Computed values

The (Al_Hf–Si_Hf) defect complex in ferroelectric orthorhombic hafnium oxide (charge 0, spin 1/2, about C1 symmetry, nucleus: Hf with 7 O at 2.04 to 2.25 Å, 2.25 Å from the atom with the most spin) was studied in r2SCAN on HSE06 geometries (remark: a lower, rearranged state exists; the electron may be partly the host's own), where its atomic spin population (Voronoi partitioning) equals -0.008 electrons.
a bilayer of α-In2Se3-type Ga2Te3 (fourfold side down) in AbBcA CaAbC stacking (stacking listed bottom to top, anions in uppercase) was studied in optB86b-vdW (remark: not checked against measurements; rough, as the gap is nearly or fully closed; a layer's own planes slip at some shifts, so it may keep its form only by symmetry), where its E_v vs. top-surface vacuum level equals -5.235 eV and its conduction band minimum relative to the top vacuum level equals -5.293 eV.